DFT results

According to r2SCAN+rVV10, a (0001) slab of rhombohedral NdLiS2 (R-3m) has a surface energy of 0.4 J/m2.

At the r²SCAN level, the (0001) surface of SrBeGeO4 (P63) (remark: may be polar) shows a surface energy of 1.4 J/m2.

According to r2SCAN+U+rVV10, a (001) slab of orthorhombic Cu3BaO4 (Cmmm) (remark: may be polar) has a surface energy of 1.1 J/m2.

At the r²SCAN level, the (10-11) surface of Ru2Ir3B3 (P-6m2) shows a surface energy of 2.5 J/m2.

At the r²SCAN level, a (110) slab of orthorhombic Mg3Th4Si2 (Amm2) shows a surface energy of 0.9 J/m2.

At the r2SCAN+U+rVV10 level, a (01-1) slab of triclinic Al2Cu7O10 (P-1) (remark: may be polar) shows a surface energy of 2.0 J/m2.

At the PBEsol level, a (40-1) slab of monoclinic In4Ni4LaBa (P2/m) (no spin) shows a surface energy of 0.9 J/m2.

At the r²SCAN level, the (110) surface of Be15Al2Si15P32 (P-4) shows a surface energy of 1.2 J/m2.

At the r²SCAN level, a (021) slab of orthorhombic Ta3TiLiN5 (Pmm2) shows a surface energy of 2.3 J/m2.

According to r²SCAN, a (100) slab of orthorhombic SnNiLu (Pnma) (no spin) has a surface energy of 1.4 J/m2.

At the PBEsol level, a (001) slab of tetragonal HfScN2 (P4/mmm) shows a surface energy of 1.6 J/m2.

At the r2SCAN+rVV10 level, a (0001) slab of hexagonal MoSi2N4 (P63/mmc) shows a surface energy of 0.2 J/m2.